{"compound": "monoclinic NaAlPO4F", "space_group": "C2/c", "method": "DFT-HSE06", "theoretical widest gap near the Fermi level [eV]": 7.681, "theoretical gap between filled and empty levels [eV]": 7.681}
{"compound": "hexagonal KICl2", "space_group": "P63/mmc", "system": "Na_K, site fraction 1/8", "method": "DSH", "theoretical widest gap near the Fermi level [eV]": 4.993, "theoretical gap between filled and empty levels [eV]": 4.993}
{"compound": "AlN", "space_group": "F-43m", "system": "Co substituting for Al, 12.5% Co", "method": "DD-RSH-CAM", "remark": "doubtful", "theoretical widest gap near the Fermi level [eV]": 2.932, "lab value": "undoped AlN (zincblende, F-43m): band gap 5.4 eV (298 K)"}
{"compound": "Pb2GeBr6", "space_group": "P-31m", "system": "Sb substituting for Pb, 1 in 6", "method": "DFT (LDA)", "remark": "doubtful: the cell's symmetry or starting geometry may have kept it from a lower structure", "theoretical widest gap near the Fermi level [eV]": 1.516, "theoretical gap between filled and empty levels [eV]": 0.000}
{"compound": "orthorhombic ordered WS0.5Te1.5", "space_group": "Pmn21", "system": "P_S, site fraction 1/4", "method": "rev-vdW-DF2", "theoretical widest gap near the Fermi level [eV]": 0.310, "theoretical gap between filled and empty levels [eV]": 0.000}
{"compound": "wolframite-type InVO4", "system": "Sc_V, site fraction 1/4", "method": "DFT-r2SCAN", "remark": "doubtful", "theoretical widest gap near the Fermi level [eV]": 0.978}
{"compound": "rhombohedral YSc4N5", "space_group": "R-3m", "method": "DFT-r2SCAN", "theoretical widest gap near the Fermi level [eV]": 0.339, "theoretical gap between filled and empty levels [eV]": 0.339}
{"compound": "trigonal Hf3Sn2S7Se3", "space_group": "P3m1", "method": "mBEEF", "theoretical widest gap near the Fermi level [eV]": 0.844, "theoretical gap between filled and empty levels [eV]": 0.844}